Simulation summary

hybrid DFT (HSE06) gives a neutral Au vacancy (site 5 of 5) in PdAu12Ag3 [P4/mmm] (32-atom cell) a DOS near E<sub>F</sub> (about ±0.4 eV) of 0.251 states/eV per atom.

DFT (r2SCAN) gives Ni<sub>Ag</sub> in Ag1 Ca1 Si2 Zn1 [I-4m2] (1 of 5 replaced) a DOS near E<sub>F</sub> (about ±0.4 eV) of 0.217 states/eV per atom.

BEEF-vdW gives Zn substituting for In (site 4 of 4) in Ca2LaIn9 [P4/mmm] (1 in 18) a DOS near E<sub>F</sub> (about ±0.4 eV) of 0.519 states/eV per atom.

HISS predicts that Al1 Fe1 Ir1 Mn1 [R3m] has a DOS near E<sub>F</sub> (about ±0.4 eV) of 0.310 states/eV per atom, an electron spin polarization in an energy window around E<sub>F</sub> of -11.54 % and a maximum spin magnetic moment on a single atom of 4.151 μ_B.